Formula  Functional  Result
gaseous YH3  PBE0-D3(BJ)  Y-H distance (centre to ligand) 1.976 Å; intrinsic atomic orbital charge on the central Y 1.27 e; Bader charge on the central Y 2.02 e
the gas-phase ligand exchange YCl3 + AlH3 → YHCl2 + AlH2Cl  ωB97X-D3(BJ)  Y-H distance (new bond in the first product) 1.97 Å; Y-H Mayer bond order (new bond in the first product) 0.95; Hirshfeld charge on the Y in the first product 0.86 e; Al-Cl distance (new bond in the second product) 2.10 Å; Al-Cl Mayer bond order (new bond in the second product) 1.18; Hirshfeld charge on the Al in the second product 0.52 e